Simulation summary

We ran DFT (PBEsol) on the band of the torsion of CH3 bonded to C (mixed with the skeletal bend at N bonded to two C and Hf; skeletal bend at Hf bonded to three N and O; one mode per cell) at the reacting site after the step O-H* + Hf(NEtMe)4 → O-Hf(NEtMe)3* + HNEtMe on Ge(100)-(2×1), with one OH and one H on each dimer, and every OH on the same side of the row (1.3 nm² cell) (remark: not checked against measurements; the product may have lower forms; rough, from few k-points) and found that its infrared band strength per cell, summed over the two in-plane axes is 38 km/mol.
When the band of the antisymmetric Si-H stretch of SiH2 bonded to Cl and Si (one mode per cell) at the reacting site after the step SiH2Cl2(g) → SiH2Cl* + Cl* (at two bonded surface atoms (bare Si and bare Si)) on H/Si(110) (H-capped everywhere but the reacting site) (in-plane cell area of 1.3 nm²) is calculated with r2SCAN+rVV10 (remark: not checked against measurements; the product may have lower forms), the out-of-plane IR intensity per cell is 0.9 km/mol.